Calculated properties

- perovskite BaTiO3 with 1 In for Ti and 1 Nb for Ti in 8 formula units, lowest arrangement found, stress-free, space group Cm, pseudocubic axes a ≤ b ≤ c: PBEsol (remark: not checked against measurements; includes local shifts around the defects) average a-axis polar displacement of titanium atoms 0.083 Å, mean Ti polar displacement along the b axis 0.083 Å, average polar shift of Ti in the c direction 0.153 Å